Calculated properties

Tricarbonyl(cycloheptatriene)molybdenum adsorbed on a full inhibitor layer of butylphosphonic acid (bound by BuPO3H2 + OH* → PC4H10O3* + H2O; 3.4 per nm²), less one molecule per cell, on a-SiO₂ with a surface OH coverage of 4.1 per nm² (1.45 nm² cell) was studied in transition-state theory on rev-vdW-DF2//r2SCAN+rVV10 (remark: not checked against measurements; one patch of a glass that a learned potential made; the slab has a lower form; with estimated vibrations), where its log10 of the molecular desorption rate constant in s⁻¹ at 150 °C equals 12.4.